At the DFT-r2SCAN level, an O atom (bonded to 2 In and 1 Ga; 2.83 Å from the defect) at an O vacancy holding two H (charge 0; as two H on metals; the missing O was bonded to 1 In, 1 Ga and 1 Zn; nearest metals Ga at 1.8 Å, Zn at 2.2 Å, In at 2.3 Å, Zn at 2.8 Å and Ga at 3.6 Å) in am-InGaZnO4 (remark: such values missed their lab check; a learned potential made the glass; includes a lasting rearrangement of the glass) shows a quadrupole coupling C_Q of ¹⁷O of 4.74 MHz and a field-gradient asymmetry η of 0.37.